Simulation summary

| compound | symmetry | theory | density of electronic states g(E) within roughly 0.2 eV on either side of the Fermi level [states/eV per atom] |
|---|---|---|---|
| TaNb2VN4 | R3m | PBEsol | 0.602 |